## rhombohedral Mg5Zn (R32), Al substitutional on Zn (Al_Zn), 1/8 substitution
r²SCAN results
unit cell dimension a: 5.348 Å
c: 15.15 Å
average distance from the dopant site to its 12 nearest neighbors: 3.102 Å
relative variation of the volume per atom: 0.321 %

## cubic InNiSn (F-43m), Co substitutional on Ni (Co_Ni), 1/8 substitution
r²SCAN results
unit cell dimension a: 6.163 Å
average distance from the dopant site to its 8 nearest neighbors: 2.653 Å
relative variation of the volume per atom: -0.279 %